Computed values

the trigonal KNaCu$_{2}$Te$_{2}$(11$\bar{2}$0) surface (P$\bar{3}$m1) (11.0 Å thick film) was studied in DFT-r2SCAN, where its electron affinity equals 2.58 eV. A neutral P vacancy defect (site 2 of 3) in monoclinic In$_{6}$NP$_{3}$As$_{2}$ (Cm) (36-atom cell, chemical potentials of the pure elements) was studied in DFT-HSE06 (remark: doubtful: it includes the strain energy of another functional's geometry), where its formation energy equals 2.24 eV. Within DFT-r2SCAN, monoclinic In$_{3}$Ga$_{4}$AsSb$_{6}$ (Cm) is found to have a lattice constant a of 7.660 Å, a lattice constant b of 4.418 Å and a lattice constant c of 25.51 Å. monoclinic BiSbSeTe$_{2}$ (Cm) was studied in MACE-MPA-0+D3(BJ) (machine-learned potential), where its bulk modulus equals 35 GPa.